{"formula": "SnCd4Se5", "sg": "I-4", "case": "+2% biaxial strain in the (001) plane", "xc": "LDA", "strain energy [meV per atom]": 2.188, "average in-plane stress (σxx + σyy)/2 (tensile > 0) [GPa]": 0.587}
{"formula": "gamma-Si3N4", "sg": "Fd-3m", "case": "+5.4% shear strain between [001] and [110]", "xc": "GFN1-xTB (tight binding)", "strain energy [meV per atom]": 16.87, "shear stress [GPa]": 11.08}
{"formula": "ordered In0.5Ga0.5S", "sg": "R3m", "case": "+1% uniaxial strain along [0001]", "xc": "LDA", "strain energy [meV per atom]": 0.250, "uniaxial normal stress (compression negative) [GPa]": 0.328}
{"formula": "ZrTeS4", "sg": "P2/m", "case": "+1.8% shear strain between [100] and [010]", "xc": "LDA", "strain energy [meV per atom]": 0.319, "shear stress [GPa]": 0.256}
{"formula": "SiTe2", "sg": "Ibam", "case": "+1.5% biaxial strain in the (001) plane", "xc": "rVV10", "strain energy [meV per atom]": 1.322, "average in-plane stress (σxx + σyy)/2 (tensile > 0) [GPa]": 0.413}
{"formula": "ordered Mg0.25Cd0.25Hg0.5Se", "sg": "I-42m", "case": "+1.6% uniaxial strain along [100]", "xc": "r2SCAN", "strain energy [meV per atom]": 0.556, "uniaxial normal stress (compression negative) [GPa]": 0.400}
{"formula": "RbKCaH4", "sg": "I4mm", "case": "+5.4% shear strain between [001] and [100]", "xc": "revTPSS", "strain energy [meV per atom]": 2.179, "shear stress [GPa]": 0.650}
{"formula": "m-LaNbO4", "case": "-1.6% uniaxial strain along [001]", "xc": "SevenNet-0 (machine-learned potential)", "remark": "doubtful", "strain energy [meV per atom]": 0.621, "uniaxial normal stress (compression negative) [GPa]": -0.751}